Task: estimate the r²SCAN result for amorphous InGaZnO4 with an O vacancy, quenched at a rate of 270 K/ps (model 6 (168 atoms/cell), Fermi level at E_C, reservoir ½O2) (remark: a learned potential made the glass; not checked against measurements).
Answer: formation energy at the most stable site (charge +2) 1.89 eV and formation energy at the most stable site (charge 0) 2.56 eV

Q: What does HSE06 give for a Gd atom occupying a Si lattice site in zinc-blende SiC (net charge -1 e) (remark: from a small supercell, whose images affect the defect strongly)?
A: The distance from Gd to C (the 4 nearest C) is 2.20 Å and the stretching force constant between Gd and C (the 4 nearest C) is 13.6 eV/Å².